compound, space group, method, formation energy [eV/atom]
Ga2In2O8Si, "C2/m, #12", DFT-PBE, -1.9